{"compound": "ThCrS3", "space_group": "No. 62", "method": "r2SCAN", "remark": "not the ground state", "largest single-site spin moment (m_max) [μ_B]": 3.472}
{"compound": "YGa6AlN8", "space_group": "No. 111", "system": "neutral point defect Al_Ga (site 1 of 3), 32-atom simulation cell, with respect to the elemental phases", "method": "mBEEF", "remark": "doubtful: it includes the strain energy of another functional's geometry", "formation energy E_f [eV]": -1.97}
{"compound": "Zr3PtRhPdAlIn2", "space_group": "Pm", "method": "r²SCAN+rVV10", "DOS near E_F (about ±0.4 eV) [states/eV per atom]": 0.349}
{"compound": "Hf2Mo2C3Si", "space_group": "P3m1", "system": "Fe substituting for Mo (site 3 of 4), 25% Fe", "method": "PBEsol", "DOS near E_F (about ±0.4 eV) [states/eV per atom]": 0.397}
{"compound": "TaSi6C7", "space_group": "R3m", "system": "N substituting for C (site 2 of 7), 14.3% N", "method": "HSE06", "DOS near E_F (about ±0.4 eV) [states/eV per atom]": 0.122}
{"compound": "Pd7Cu4Ga", "space_group": "P-3m1", "system": "Pt substituting for Pd (next to 6 Cu and 8 Pd), 1 in 21", "method": "PBEsol", "substitution energy E_sub [eV]": 0.01}
{"compound": "TiSn2TaSe3S5", "space_group": "No. 6", "method": "LDA", "DOS near E_F (about ±0.4 eV) [states/eV per atom]": 0.305}
{"compound": "LaAuAgGe2", "space_group": "No. 119", "system": "point defect Ni_Au, 20% Ni doping", "method": "vdW-DF-cx", "DOS near E_F (about ±0.4 eV) [states/eV per atom]": 0.317}
{"compound": "Co5Pt7", "space_group": "No. 8", "system": "point defect Ir_Co (site 4 of 5), site fraction 1/15", "method": "PBEsol", "DOS near E_F (about ±0.4 eV) [states/eV per atom]": 1.143, "spin polarisation near the Fermi level [%]": -34.19, "net μ_spin per cell [μ_B]": 31.39, "largest single-site spin moment (m_max) [μ_B]": 1.918}
{"compound": "GaAl3N3Sb", "system": "neutral point defect Va_Al (site 3 of 3) in a sheet, 32-atom supercell", "method": "PBEsol", "remark": "doubtful", "E_vac − E_F [eV]": 4.72}
{"compound": "scheelite LuVO4", "method": "PBEsol", "hole eff. mass (directional harmonic avg.) [m₀]": 2.005}
{"compound": "CrIn2SbO8", "space_group": "Cmmm", "system": "Cl substituting for O (next to 1 Cr), 1 in 16", "method": "PBEsol", "net μ_spin per cell [μ_B]": 3, "largest single-site spin moment (m_max) [μ_B]": 1.327}